{"compound": "tetragonal CaCu2Ge2", "space_group": "I4/mmm", "method": "r2SCAN", "remark": "not checked against measurements", "product ρλ of resistivity and mean free path (constant mean free path, along a) [×10⁻¹⁶ Ω m²]": 14.7, "product ρλ of resistivity and mean free path (constant mean free path, along c) [×10⁻¹⁶ Ω m²]": 9.64, "product ρλ of resistivity and mean free path (constant mean free path, averaged over directions) [×10⁻¹⁶ Ω m²]": 12.5}
{"compound": "CsCl-type RuAl", "method": "r2SCAN with spin–orbit coupling", "remark": "not checked against measurements", "product ρλ of resistivity and mean free path (constant mean free path) [×10⁻¹⁶ Ω m²]": 5.71}
{"compound": "tetragonal Ta2B", "space_group": "I4/mcm", "system": "r2SCAN structure", "method": "r2SCAN", "remark": "the lattice has imaginary phonons at 295 K in one or more functionals", "product ρλ of resistivity and mean free path (constant mean free path, along a) [×10⁻¹⁶ Ω m²]": 17.5, "product ρλ of resistivity and mean free path (constant mean free path, along c) [×10⁻¹⁶ Ω m²]": 7.48, "product ρλ of resistivity and mean free path (constant mean free path, from the conductivity's mean over directions) [×10⁻¹⁶ Ω m²]": 12.1}
{"compound": "tetragonal Zr2Ag", "space_group": "I4/mmm", "system": "r2SCAN structure", "method": "r2SCAN with spin–orbit coupling", "product ρλ of resistivity and mean free path (constant mean free path, along a) [×10⁻¹⁶ Ω m²]": 17.9, "product ρλ of resistivity and mean free path (constant mean free path, along c) [×10⁻¹⁶ Ω m²]": 15.6, "product ρλ of resistivity and mean free path (constant mean free path, from the conductivity's mean over directions) [×10⁻¹⁶ Ω m²]": 17.1}
{"compound": "hexagonal Sc5Si3", "space_group": "P63/mcm", "system": "r2SCAN structure", "method": "r2SCAN", "product ρλ of resistivity and mean free path (constant mean free path, along a) [×10⁻¹⁶ Ω m²]": 32.6, "product ρλ of resistivity and mean free path (constant mean free path, along c) [×10⁻¹⁶ Ω m²]": 29.8, "product ρλ of resistivity and mean free path (constant mean free path, from the conductivity's mean over directions) [×10⁻¹⁶ Ω m²]": 31.6}
{"compound": "Ni2VAl", "space_group": "Fm-3m", "method": "PBEsol", "remark": "not checked against measurements; the phonons aren't converged; the lattice has imaginary phonons at 295 K in one or more functionals", "product ρλ of resistivity and mean free path (constant mean free path) [×10⁻¹⁶ Ω m²]": 10.2}
{"compound": "L12 Pt3Ag", "system": "r2SCAN structure", "method": "r2SCAN", "product ρλ of resistivity and mean free path (constant mean free path) [×10⁻¹⁶ Ω m²]": 6.98}
{"compound": "tetragonal PdCu4", "space_group": "P42/m", "system": "r2SCAN structure", "method": "r2SCAN", "product ρλ of resistivity and mean free path (constant mean free path, along a) [×10⁻¹⁶ Ω m²]": 10.6, "product ρλ of resistivity and mean free path (constant mean free path, along c) [×10⁻¹⁶ Ω m²]": 8.69, "product ρλ of resistivity and mean free path (constant mean free path, from the conductivity's mean over directions) [×10⁻¹⁶ Ω m²]": 9.86}
{"compound": "Pd5AgP", "space_group": "P4/mmm", "method": "r2SCAN", "remark": "not checked against measurements", "product ρλ of resistivity and mean free path (constant mean free path, along a) [×10⁻¹⁶ Ω m²]": 13.0, "product ρλ of resistivity and mean free path (constant mean free path, along c) [×10⁻¹⁶ Ω m²]": 13.0, "product ρλ of resistivity and mean free path (constant mean free path, averaged over directions) [×10⁻¹⁶ Ω m²]": 13.0}
{"compound": "orthorhombic Lu2Ni3Si5", "space_group": "Ibam", "system": "r2SCAN structure, axes c < a < b", "method": "LAK", "product ρλ of resistivity and mean free path (constant mean free path, along a) [×10⁻¹⁶ Ω m²]": 32.4, "product ρλ of resistivity and mean free path (constant mean free path, along b) [×10⁻¹⁶ Ω m²]": 21.5, "product ρλ of resistivity and mean free path (constant mean free path, along c) [×10⁻¹⁶ Ω m²]": 19.0, "product ρλ of resistivity and mean free path (constant mean free path, from the conductivity's mean over directions) [×10⁻¹⁶ Ω m²]": 23.1}
{"compound": "shandite-type Rh3Pb2Se2", "system": "r2SCAN structure", "method": "r2SCAN with spin–orbit coupling", "product ρλ of resistivity and mean free path (constant mean free path, along a) [×10⁻¹⁶ Ω m²]": 23.7, "product ρλ of resistivity and mean free path (constant mean free path, along c) [×10⁻¹⁶ Ω m²]": 33.4, "product ρλ of resistivity and mean free path (constant mean free path, from the conductivity's mean over directions) [×10⁻¹⁶ Ω m²]": 26.2}
{"compound": "tetragonal OsO2", "space_group": "P42/mnm", "system": "r2SCAN structure", "method": "LAK", "product ρλ of resistivity and mean free path (constant mean free path, along a) [×10⁻¹⁶ Ω m²]": 16.4, "product ρλ of resistivity and mean free path (constant mean free path, along c) [×10⁻¹⁶ Ω m²]": 21.4, "product ρλ of resistivity and mean free path (constant mean free path, from the conductivity's mean over directions) [×10⁻¹⁶ Ω m²]": 17.8}